crystal	symmetry	method	remark	result
HfTi2GeC4	P3m1	LDA	doubtful: it includes the strain energy of another functional's geometry	E_form 0.01 eV atom⁻¹
orthorhombic hafnium titanium nitride (Hf2TiN3)	Immm	SG4	-	E_form -1.87 eV atom⁻¹
tetragonal Mo-Ir-Al compound MoIr4Al5	P4/mmm	r2SCAN+rVV10	-	D(E) averaged from about 0.2 eV below to about 0.2 eV above EF 0.409 states/eV per atom
SrZnAg	P-6m2	HSE06	-	calculated band gap 0.00 eV